First-principles data

Crystal & Space group & Functional & Result & expt. \\
\hline
tungstic oxide (WO₃) & Amm2 & r²SCAN & D_calc 6.89 g cm⁻³; energy above the convex hull of competing phases 12 meV atom⁻¹; energy of cohesion 6.40 eV atom⁻¹ & WO3 (P21/c): density 7.16 g/cm³ (specific gravity), cohesive energy 2439.8 kJ/mol (enthalpy of atomisation at 298.15 K) \\
MoTaLiO₆ & P2₁/c & r²SCAN & D_calc 6.49 g cm⁻³; energy above the convex hull of competing phases 53 meV atom⁻¹; energy of cohesion 6.10 eV atom⁻¹ & - \\
ScCdAgI₆ & P312 & r²SCAN+rVV10 & D_calc 5.48 g cm⁻³; energy above the convex hull of competing phases 76 meV atom⁻¹; energy of cohesion 2.80 eV atom⁻¹ & - \\
SnIrLi₂ & F4̄3m & r²SCAN & D_calc 8.89 g cm⁻³; energy above the convex hull of competing phases -24 meV atom⁻¹; energy of cohesion 3.81 eV atom⁻¹; total DOS at the Fermi energy 0.37 per eV per atom & - \\
RbCO₂N₆ & P1̄ & r²SCAN+rVV10 & D_calc 2.63 g cm⁻³; energy of cohesion 4.36 eV atom⁻¹ & - \\
Ru₂Co₂LiP₁₂ & C2/m & r²SCAN & D_calc 4.73 g cm⁻³; energy above the convex hull of competing phases 49 meV atom⁻¹; energy of cohesion 4.31 eV atom⁻¹; total DOS at the Fermi energy 0.23 per eV per atom & - \\
TiHf₈Si₇O₃₂ & I4̄2m & r²SCAN+rVV10 & D_calc 6.95 g cm⁻³; energy above the convex hull of competing phases 19 meV atom⁻¹; energy of cohesion 7.32 eV atom⁻¹ & - \\
La₃Ge₂IBr₂ & C2/m & r²SCAN+rVV10 & D_calc 5.70 g cm⁻³; energy above the convex hull of competing phases 43 meV atom⁻¹; energy of cohesion 4.71 eV atom⁻¹; total DOS at the Fermi energy 0.29 per eV per atom & - \\
Al₂Zn₂La & I4/mmm & PBEsol & D_calc 5.57 g cm⁻³; total DOS at the Fermi energy 0.32 per eV per atom & - \\
YCsTe₂ & R3̄m & r²SCAN+rVV10 & D_calc 5.07 g cm⁻³; energy above the convex hull of competing phases 14 meV atom⁻¹; energy of cohesion 4.19 eV atom⁻¹ & - \\
HfSb2Se5 & P-3m1 & r²SCAN+D4 & D_calc 6.27 g cm⁻³; energy above the convex hull of competing phases 36 meV atom⁻¹ & - \\
ZrNF & P21/c & r²SCAN+rVV10 & D_calc 5.47 g cm⁻³; energy above the convex hull of competing phases -89 meV atom⁻¹; energy of cohesion 6.78 eV atom⁻¹ & - \\
ThPd2 & I4/mmm & r²SCAN & D_calc 11.76 g cm⁻³; energy above the convex hull of competing phases -8 meV atom⁻¹; energy of cohesion 5.63 eV atom⁻¹; total DOS at the Fermi energy 0.37 per eV per atom & - \\
Ga₆Rh₄Sr & P6̄m2 & r²SCAN & D_calc 8.32 g cm⁻³; energy above the convex hull of competing phases 108 meV atom⁻¹; energy of cohesion 4.28 eV atom⁻¹; total DOS at the Fermi energy 0.47 per eV per atom & - \\
yttrium(III) chloride (YCl₃) & P6₃/mcm & vdW-DF-cx & D_calc 2.53 g cm⁻³ & YCl3 (monoclinic, C2/m): density 2.61 g/cm³ (298 K, X-ray density) \\
silver(I) iodide (AgI) & Pc & r²SCAN+D4 & D_calc 5.78 g cm⁻³; energy above the convex hull of competing phases 45 meV atom⁻¹ & AgI (iodyrite, hexagonal, P63mc): density 5.69 g/cm³ (specific gravity) \\